1. HfO2(-111) (monoclinic, hydroxylated, 2.3 terminal OH + 2.3 bridging OH + 2.3 H2O per nm²), Hf atom (bonded to 4 N, and to O of the surface) of intact adsorbed Hf(NEtMe)4, surface coverage 0.76 nm⁻²: r2SCAN ΔSCF on r2SCAN+rVV10 geometries (remark: its lab check passed, but had no case like this; at best metastable, as a reacted form is lower; a bond of the surface opens; less sure for a transition metal in a compound) Hf 4f7/2 relative binding energy (substrate line set to zero) -0.68 eV, Hf 4f7/2 core-level shift excluding final-state screening, relative to the same line of the substrate -0.60 eV, ΔBE_final(Hf 4f7/2) vs. substrate peak -0.08 eV